First-principles data

When GaTaO4 in I4_1md, No. 109 is calculated with HSE06 hybrid DFT, the calculated minimum direct energy gap is 4.05 eV.